With r²SCAN, we obtain for a neutral vacancy on the In sublattice (V_In) (site 1 of 5) in In5GaP2Sb4 [Cm, #8] (24-atom host supercell) an average outward relaxation of the first-neighbor shell around the defect of -0.662 angstrom and a maximum host-atom displacement of 2.396 angstrom.
With r²SCAN, we obtain for a neutral Pt vacancy in D019 Co3Pt [P63/mmc] (24-atom cell) an average outward relaxation of the first-neighbor shell around the defect of -0.049 angstrom and a maximum host-atom displacement of 0.058 angstrom.
With r²SCAN, we obtain for a neutral vacancy on the In sublattice (V_In) in LaInAl [P31m, #157] (27-atom host supercell) an average outward relaxation of the first-neighbor shell around the defect of 0.089 angstrom and a maximum host-atom displacement of 0.147 angstrom.
With r²SCAN, we obtain for a neutral vacancy on the Ag sublattice (V_Ag) (site 2 of 2) in AgSAsO [P21, #4] (32-atom host supercell) an average outward relaxation of the first-neighbor shell around the defect of -0.186 angstrom and a maximum host-atom displacement of 0.676 angstrom.
Calculations on a neutral vacancy on the Cu sublattice (V_Cu) (site 1 of 2) in ZrCu6Ga6 [C2/m, #12] (26-atom host supercell) with r²SCAN yield an average outward relaxation of the first-neighbor shell around the defect of -0.061 angstrom and a maximum host-atom displacement of 0.132 angstrom.
Calculations on a neutral Ga vacancy (next to 2 Ca, 8 Ga and 2 Ni) in CaNiGa4 [Pmma] (24-atom cell) with PBEsol yield an average outward relaxation of the first-neighbor shell around the defect of -0.096 angstrom and a maximum host-atom displacement of 0.357 angstrom.
With r²SCAN, we obtain for a neutral vacancy on the Ga sublattice (V_Ga) (next to 3 As and 1 Sb) in In5Ga2As3Sb4 [Cm, #8] (42-atom host supercell) an average outward relaxation of the first-neighbor shell around the defect of -0.494 angstrom and a maximum host-atom displacement of 2.131 angstrom.
With r²SCAN, we obtain for neutral antisite Ga on the Te sublattice (Ga_Te) (site 4 of 4) in InGa4Te7 [Pmn21, #31] (24-atom host supercell) an average outward relaxation of the first-neighbor shell around the defect of -0.135 angstrom and a maximum host-atom displacement of 1.417 angstrom.
Calculations on a neutral Ge vacancy (site 2 of 2) in Sr2AuGe3 [Fmmm] (24-atom cell) with r²SCAN yield an average outward relaxation of the first-neighbor shell around the defect of -0.011 angstrom and a maximum host-atom displacement of 0.179 angstrom.
With r²SCAN, we obtain for a neutral vacancy on the Ge sublattice (V_Ge) in Sr2Pd3Ge [R-3m, #166] (24-atom host supercell) an average outward relaxation of the first-neighbor shell around the defect of 0.068 angstrom and a maximum host-atom displacement of 0.122 angstrom.
Calculations on neutral antisite Rh on the Au sublattice (Rh_Au) in Nb6RhAu [Pm-3, #200] (32-atom host supercell) with r²SCAN yield an average outward relaxation of the first-neighbor shell around the defect of -0.030 angstrom and a maximum host-atom displacement of 0.030 angstrom.
With r²SCAN, we obtain for neutral antisite Sb on the As sublattice (Sb_As) (site 3 of 4) in GaAl5As4Sb2 [P3m1, #156] (48-atom host supercell) an average outward relaxation of the first-neighbor shell around the defect of 0.123 angstrom and a maximum host-atom displacement of 0.159 angstrom.
With r²SCAN, we obtain for a neutral vacancy on the Ag sublattice (V_Ag) (site 1 of 2) in CsRbAg2HfSe4 [P2, #3] (36-atom host supercell) an average outward relaxation of the first-neighbor shell around the defect of 0.021 angstrom and a maximum host-atom displacement of 0.204 angstrom.
Calculations on a neutral vacancy on the Cu sublattice (V_Cu) (site 1 of 2) in AuCu6Ga [P-6m2, #187] (24-atom host supercell) with r²SCAN yield an average outward relaxation of the first-neighbor shell around the defect of -0.019 angstrom and a maximum host-atom displacement of 0.085 angstrom.
With r²SCAN, we obtain for a neutral vacancy on the O sublattice (V_O) (site 1 of 4) in Ag3As2O8 [P-1, #2] (26-atom host supercell) an average outward relaxation of the first-neighbor shell around the defect of -0.193 angstrom and a maximum host-atom displacement of 0.447 angstrom.
With r²SCAN, we obtain for a neutral vacancy on the P sublattice (V_P) (site 1 of 4) in In5AlP4Sb2 [P3m1, #156] (36-atom host supercell) an average outward relaxation of the first-neighbor shell around the defect of -0.426 angstrom and a maximum host-atom displacement of 1.527 angstrom.
With r²SCAN, we obtain for a neutral vacancy on the Ti sublattice (V_Ti) (12-fold site) in HfTi3Cu2 [P4mm, #99] (24-atom host supercell) an average outward relaxation of the first-neighbor shell around the defect of -0.114 angstrom and a maximum host-atom displacement of 0.311 angstrom.
Calculations on neutral antisite Bi on the P sublattice (Bi_P) in Bi3PS3 [P21/m, #11] (28-atom host supercell) with r²SCAN yield an average outward relaxation of the first-neighbor shell around the defect of 0.149 angstrom and a maximum host-atom displacement of 0.393 angstrom.
Calculations on a neutral O vacancy (next to 5 Mg and 1 Ni) in Mg6CoNiO8 [P4/mmm] (32-atom cell) with r²SCAN yield an average outward relaxation of the first-neighbor shell around the defect of 0.002 angstrom and a maximum host-atom displacement of 0.229 angstrom.
Calculations on a neutral vacancy on the Rb sublattice (V_Rb) in Cs3Rb2AuBi2 [R-3m, #166] (32-atom host supercell) with r²SCAN yield an average outward relaxation of the first-neighbor shell around the defect of -0.281 angstrom and a maximum host-atom displacement of 0.735 angstrom.
With r²SCAN, we obtain for neutral antisite Al on the In sublattice (Al_In) (site 4 of 5) in In5AlN6 [P3m1, #156] (36-atom host supercell) an average outward relaxation of the first-neighbor shell around the defect of -0.217 angstrom and a maximum host-atom displacement of 0.242 angstrom.
Calculations on a neutral vacancy on the Zn sublattice (V_Zn) in ZnCo2O4 (zinc cobaltite) [Fd-3m, #227] (28-atom host supercell) with r²SCAN yield an average outward relaxation of the first-neighbor shell around the defect of 0.074 angstrom and a maximum host-atom displacement of 0.074 angstrom.
Calculations on a neutral vacancy on the Se sublattice (V_Se) (site 3 of 4) in Pb5Sn2Se7 [Immm, #71] (28-atom host supercell) with r²SCAN yield an average outward relaxation of the first-neighbor shell around the defect of -0.102 angstrom and a maximum host-atom displacement of 0.268 angstrom.
Calculations on neutral antisite Au on the Ir sublattice (Au_Ir) (site 1 of 3) in Ir5AuZn6 [Immm, #71] (24-atom host supercell) with r²SCAN yield an average outward relaxation of the first-neighbor shell around the defect of 0.060 angstrom and a maximum host-atom displacement of 0.064 angstrom.